crystal & space group & system & method & remark & ²⁹Si A-tensor principal component of least magnitude [MHz] & middle principal silicon-29 HFC value by magnitude [MHz] & largest-magnitude principal value of the ²⁹Si hyperfine tensor [MHz] \\
\hline
3C-SiC & F-43m & P on Si's site next to a vacancy of C, 3C polytype, charge 0, spin 1/2, about Cs symmetry, nucleus: Si with 3 C at 1.88 to 1.98 Å, 3.03 Å from the atom with the most spin, mean of 2 alike & HSE06 & the isotropic part lacks core polarization & -15.0 & -20.2 & -37.8 \\
diamond cubic Si & Fd-3m, #227 & Se$_{\mathrm{Si}}$–Ni$_{\mathrm{i}}$, charge +1, spin 1/2, about Cs symmetry, nucleus: Si with 3 Si at 2.33 to 2.34 Å and 1 Se at 2.49 Å, with the most spin & HSE06 & probably depends on the cell's size; the isotropic part lacks core polarization & -14.1 & -14.6 & -59.7 \\